We ran DFT-HSE06 on SrTi2O5 in Cmcm and found that its calculated least direct gap is 3.93 eV and its calculated band gap with spin-orbit coupling is 3.92 eV.

We ran DFT-HSE06 on AgSn2TeS3 in R-3m and found that its calculated least direct gap is 1.05 eV, its calculated band gap with spin-orbit coupling is 0.49 eV and its calculated least direct gap with spin-orbit coupling is 1.03 eV.

We ran DFT-HSE06 on K2Ag4S3 in C2/m and found that its calculated least direct gap is 0.88 eV and its calculated band gap with spin-orbit coupling is 0.87 eV.

We ran DFT-HSE06 on K2In3 in I4/mmm and found that its calculated least direct gap is 0.71 eV and its calculated band gap with spin-orbit coupling is 0.49 eV.

We ran DFT-HSE06 on InSbS in C2/m and found that its calculated least direct gap is 1.89 eV, its calculated band gap with spin-orbit coupling is 1.34 eV and its calculated least direct gap with spin-orbit coupling is 1.72 eV.

When NaPaP2 in R-3m is calculated with DFT-HSE06, the calculated least direct gap is 2.05 eV, the calculated band gap with spin-orbit coupling is 1.91 eV and the calculated least direct gap with spin-orbit coupling is 1.97 eV.

When CsKPdTe2 in Imm2 is calculated with DFT-HSE06, the calculated least direct gap is 2.10 eV, the calculated band gap with spin-orbit coupling is 1.02 eV and the calculated least direct gap with spin-orbit coupling is 1.95 eV.

When CuMg2O3 in C2/m is calculated with DFT-HSE06, the calculated least direct gap is 3.60 eV.

We ran DFT-HSE06 on Tl2U3NpO12 in R-3m and found that its calculated least direct gap is 2.76 eV.

When In2Sn2Te5 in C2/m is calculated with DFT-HSE06, the calculated least direct gap is 0.37 eV, the calculated band gap with spin-orbit coupling is 0.29 eV and the calculated least direct gap with spin-orbit coupling is 0.34 eV.

We ran DFT-HSE06 on C6H9ClN2O6P2 in P-1 and found that its calculated least direct gap is 3.38 eV and its calculated band gap with spin-orbit coupling is 3.36 eV.

We ran DFT-HSE06 on Li3(NH3)12AsSe4 in I-43m and found that its calculated least direct gap is 3.05 eV and its calculated band gap with spin-orbit coupling is 3.00 eV.

We ran GW (G0W0@r2SCAN) on Ba3Ti3O6(BO3)2 in P-62m and found that its calculated least direct gap is 4.69 eV, its quasiparticle weight at valence top is 0.74, its quasiparticle weight at conduction bottom is 0.74, its calculated band gap with spin-orbit coupling is 4.13 eV and its calculated least direct gap with spin-orbit coupling is 4.68 eV.

When BaYAgTe3 in Cmcm is calculated with DFT-HSE06, the calculated least direct gap is 1.68 eV, the calculated band gap with spin-orbit coupling is 1.09 eV and the calculated least direct gap with spin-orbit coupling is 1.48 eV.

When Cs3BiCl6 in C2/c is calculated with DFT-HSE06, the calculated least direct gap is 4.67 eV, the calculated band gap with spin-orbit coupling is 3.70 eV and the calculated least direct gap with spin-orbit coupling is 3.72 eV.

When Ra2ZnReO6 in Fm-3m is calculated with DFT-HSE06, the calculated least direct gap is 1.27 eV.